Simulation summary

We ran ωB97X-D3(BJ) on gaseous Bi(OH)3⁻ (doublet, anion of: trihydroxobismuth) and found that its shortest centre–ligand Bi–O bond distance is 2.096 Å, its maximum centre-to-ligand Bi–O distance is 2.316 Å, its smallest ∠(O–Bi–O) is 78 degrees and its largest ∠O–Bi–O is 159 degrees.
We ran PBE0-D3(BJ) on gaseous [Bi(OEt)3]2 and found that its d_min(Bi-O), central atom to ligand is 2.061 Å, its longest center-to-ligand Bi-O distance is 2.650 Å, its IAO atomic charge at the Bi center is 1.48 e, its q_Bader(Bi), central atom is 1.86 e and its M···M distance (M = central atom) is 3.625 Å.